{"formula": "Na2SrVO(PO4)2", "sg": "No. 62", "xc": "r²SCAN+U", "net magnetic moment [μB/atom]": 0.07}
{"formula": "filled skutterudite SrRu4P12", "xc": "r2SCAN meta-GGA", "reflectance (450 nm) [%]": 43, "reflectance (550 nm) [%]": 38, "reflectance (633 nm) [%]": 34, "reflectance (650 nm) [%]": 33}
{"formula": "spinel CuCr2Te4", "xc": "r²SCAN+rVV10", "states at the Fermi level per eV per atom of its element (Cu 3d)": 0.19, "states at the Fermi level per eV per atom of its element (Cr 3d)": 0.19, "states at the Fermi level per eV per atom of its element (Te 5s)": 0.004, "states at the Fermi level per eV per atom of its element (Te 5p)": 0.41}
{"formula": "Rb8HBr3Cl4", "sg": "No. 166", "xc": "r²SCAN+rVV10 shifted to the HSE06 gap", "onset of direct absorption at 1 per μm [eV]": 4.49, "calculated onset above band gap [eV]": 0.25, "onset of direct absorption at 10 per μm [eV]": 5.33, "direct absorption at 589 nm [per μm]": 0.00, "efficiency of an ideal solar cell 0.5 μm thick by direct absorption [%]": 0.0}
{"formula": "CuAu3Al", "sg": "No. 12", "xc": "r2SCAN meta-GGA", "states at Fermi level with spin-orbit coupling [per eV per atom]": 0.29}
{"formula": "TaWMo", "sg": "Fmm2", "xc": "r2SCAN meta-GGA", "volume [Å³/atom]": 16.4}
{"formula": "Ca2Ni3RuAs4", "sg": "No. 115", "xc": "HSE06 hybrid DFT", "sizes of the largest moments within atomic spheres (Ni) [μB]": 0.61, "sizes of the largest moments within atomic spheres (Ru) [μB]": 0.26}
{"formula": "Ni7Ge", "sg": "No. 225", "xc": "r2SCAN meta-GGA", "interband ε2 (3 eV)": 11, "interband ε2 (5 eV)": 6.3}
{"formula": "Li3Pd2Ga3", "sg": "No. 160", "xc": "r2SCAN meta-GGA", "nearest neighbours (Li–Ga) [Å]": 2.55, "nearest neighbours (Pd–Ga) [Å]": 2.59, "nearest neighbours (Li–Li) [Å]": 2.62}
{"formula": "Tl2CdVF6", "sg": "Fm-3m", "xc": "r²SCAN+U", "nearest neighbours (V–F) [Å]": 2.08, "nearest neighbours (Cd–F) [Å]": 2.21, "nearest neighbours (Tl–F) [Å]": 3.04}
{"formula": "Ge3TeSe2", "sg": "No. 11", "xc": "r²SCAN+rVV10", "elastic constant (C46) [GPa]": -4.3}
{"formula": "CoSnF4", "sg": "No. 2", "xc": "r²SCAN+U shifted to the HSE06 gap", "refractive index at long wavelengths": 1.77, "electronic permittivity": 3.12, "refractive index at 589 nm": 1.81, "birefringence at long wavelengths": 0.080, "birefringence at 589 nm": 0.100, "Abbe number": 26}